PET-MAD-S 1.6 (machine-learned potential) predicts that PdSn(110) (space group Pnma) (6.6 Å thick) has a surface energy of 1.15 J/m².
HSE predicts that PtIn2(101) (space group I4/mcm) (8.5 Å thick) (remark: doubtful: it includes the strain energy of another functional's geometry) has a surface energy of 0.82 J/m².